With DFT-r2SCAN, we obtain for BiCY$_{2}$ in #194 an electrons per atom (filled shells, Y 4d) of 1.9, an electrons per atom (filled shells, C 2p) of 3.4, a band centre from the Fermi level (filled shells, C 2p) of -1.87 eV, an electrons per atom (filled shells, Bi 6s) of 1.7, a band centre from the Fermi level (filled shells, Bi 6s) of -11.05 eV and an electrons per atom (filled shells, Bi 6p) of 3.5.